Calculations on an O atom (bonded to 1 In, 1 Ga and 1 Zn; 3.30 Å from the defect) at an O vacancy holding two H (charge +2; as one H on metal and a hydroxyl; the missing O was bonded to 1 In, 1 Ga and 2 Zn; nearest metals Zn at 1.8 Å, Zn at 2.0 Å, Ga at 2.2 Å, In at 2.9 Å and Zn at 3.3 Å) in a-In–Ga–Zn–O with cation ratio In:Ga:Zn = 2:1:2 with HSE06 on r²SCAN geometries (remark: such values missed their lab check; a learned potential made the glass) yield an oxygen-17 quadrupolar coupling C_Q of 4.32 MHz.
With LAK on r²SCAN geometries, we obtain for an O atom (bonded to 1 In, 1 Ga and 2 Zn; 3.88 Å from the defect) at an O vacancy (charge +2; the missing O was bonded to 1 In, 1 Ga and 1 Zn; nearest metals In at 2.1 Å, Ga at 2.3 Å, Zn at 2.4 Å, In at 3.0 Å and In at 3.4 Å) in glassy InGaZnO4 (remark: such values missed their lab check; a learned potential made the glass) an oxygen-17 quadrupolar coupling C_Q of -3.18 MHz.
With LAK on r²SCAN geometries, we obtain for an O atom (bonded to 2 In and 1 Zn; 3.51 Å from the defect) at interstitial H (charge +1; as a hydroxyl; nearest metals Ga at 2.3 Å, Zn at 2.4 Å, Ga at 2.5 Å, Zn at 2.7 Å and Ga at 2.9 Å) in amorphous In-Ga-Zn oxide (In:Ga:Zn = 1:2:1) (remark: such values missed their lab check; a learned potential made the glass) an oxygen-17 quadrupolar coupling C_Q of 2.96 MHz.
Calculations on an O atom (bonded to 3 In at 2.11 to 2.16 Å) in a-In–Ga–Zn–O with cation ratio In:Ga:Zn = 5:1:3 (defect-free, quenched sample 2) with r²SCAN with semicore states (remark: such values missed their lab check; a learned potential made the glass) yield an oxygen-17 quadrupolar coupling C_Q of 3.90 MHz.
With r²SCAN, we obtain for an O atom (bonded to 1 In and 3 Zn; 2.63 Å from the defect) at an O vacancy holding two H (charge 0; as two H on metals; the missing O was bonded to 3 In and 1 Zn; nearest metals In at 2.1 Å, Zn at 2.1 Å, In at 2.2 Å, In at 2.6 Å and Zn at 2.9 Å) in amorphous indium-zinc oxide (1:3 In:Zn) (remark: such values missed their lab check; a learned potential made the glass) an oxygen-17 quadrupolar coupling C_Q of 2.57 MHz and an EFG tensor asymmetry of 0.70.
With LAK on r²SCAN geometries, we obtain for an O atom (bonded to 2 In and 2 Ga; 2.82 Å from the defect) at an O vacancy holding two H (charge 0; as two H on metals; the missing O was bonded to 3 In and 1 Ga; nearest metals Ga at 1.9 Å, In at 2.2 Å, In at 2.3 Å, In at 2.5 Å and In at 3.4 Å) in amorphous In-Ga oxide (In:Ga = 2:1) (remark: such values missed their lab check; a learned potential made the glass) an oxygen-17 quadrupolar coupling C_Q of -2.27 MHz.
With r²SCAN, we obtain for an O atom (bonded to 3 In and 1 Ga at 1.88 to 2.34 Å) in amorphous indium-gallium oxide (3:1 In:Ga) (defect-free, quenched sample 4) (remark: such values missed their lab check; a learned potential made the glass) an oxygen-17 quadrupolar coupling C_Q of -3.00 MHz and an EFG tensor asymmetry of 0.60.
With r²SCAN, we obtain for an O atom (bonded to 4 In; 3.67 Å from the defect) at an O vacancy (charge 0; the missing O was bonded to 2 In and 2 Zn; nearest metals In at 1.8 Å, Zn at 2.0 Å, Zn at 2.1 Å, In at 2.4 Å and Zn at 3.2 Å) in a-In–Ga–Zn–O with cation ratio In:Ga:Zn = 3:1:1 (remark: such values missed their lab check; a learned potential made the glass) an oxygen-17 quadrupolar coupling C_Q of -1.68 MHz and an EFG tensor asymmetry of 0.51.
Calculations on an O atom (bonded to 1 In and 3 Zn; 3.55 Å from the defect) at interstitial H (charge +1; as a hydroxyl; nearest metals Zn at 2.4 Å, In at 2.7 Å, In at 2.7 Å, Zn at 2.8 Å and In at 2.9 Å) in amorphous indium-zinc oxide (2:1 In:Zn) with LAK on r²SCAN geometries (remark: such values missed their lab check; a learned potential made the glass; includes a lasting rearrangement of the glass) yield an oxygen-17 quadrupolar coupling C_Q of 1.90 MHz.
With LAK on r²SCAN geometries, we obtain for an O atom (bonded to 2 In and 1 Ga; 2.99 Å from the defect) at interstitial H (charge +1; as a hydroxyl; nearest metals Zn at 2.5 Å, Zn at 2.7 Å, Ga at 2.8 Å, In at 2.8 Å and In at 2.9 Å) in amorphous In-Ga-Zn oxide (In:Ga:Zn = 2:2:1) (remark: such values missed their lab check; a learned potential made the glass) an oxygen-17 quadrupolar coupling C_Q of 4.14 MHz.
With r²SCAN with semicore states, we obtain for an O atom (bonded to 2 In and 1 Ga at 1.87 to 2.17 Å) (the higher in coupling of 2 such) in a-In–Ga–Zn–O with cation ratio In:Ga:Zn = 2:1:1 (defect-free, quenched sample 7) (remark: such values missed their lab check; a learned potential made the glass) an oxygen-17 quadrupolar coupling C_Q of 5.16 MHz.
Calculations on an O atom (bonded to 2 Ga and 2 Zn; 3.80 Å from the defect) at interstitial H (charge -1; as H on metal; nearest metals In at 1.8 Å, Zn at 2.2 Å, Zn at 2.9 Å, Zn at 2.9 Å and Ga at 3.1 Å) in a-In–Ga–Zn–O with cation ratio In:Ga:Zn = 1:3:2 with r²SCAN (remark: such values missed their lab check; a learned potential made the glass; usually not the lowest form at this charge; includes a lasting rearrangement of the glass) yield an oxygen-17 quadrupolar coupling C_Q of 3.97 MHz and an EFG tensor asymmetry of 0.89.